crystal	case	functional	remark	infrared intensity (per cell, field normal to the surface) [km/mol]
α-cristobalite SiO2(101) with a single-silanol density of 4.9 nm⁻²	band of the Si-O stretch of OH bonded to Si (mixed with the bend of OH bonded to Si; motion of the slab's own bonds; 3 modes per cell) at the reacting site before the step Hf-O-H* + HfCl4 → Hf-O-HfCl3* + HCl (earlier: HfCl4 binds at O-H and loses Cl as HCl, then H2O replaces the grafted group's Cl with OH, releasing HCl (three times)), cell area 1.6 nm²	rev-vdW-DF2	not checked against measurements	220
silicon (001) (clean, 2x1 reconstruction)	band of the antisymmetric Si-H stretch of SiH3 bonded to Si (2 modes per cell) at the reacting site after the step SiH4(g) → SiH3* + H* (at the two atoms of one dimer (bare Si and bare Si)), cell area 2.4 nm²	PBEsol	not checked against measurements; the product may have lower forms	10